Calculated properties

| crystal | symmetry | case | functional | density of electronic states g(E) within roughly 0.2 eV on either side of the Fermi level [states/eV per atom] | E$_{strained}$ − E$_{unstrained}$ [meV/atom] | τ [GPa] |
|---|---|---|---|---|---|---|
| Re$_{2}$GaCsO$_{6}$ | P4/mmm | +3.38% shear deformation between [100] and [001] | DFT (PBEsol) | 0.568 | 2.528 | 1.808 |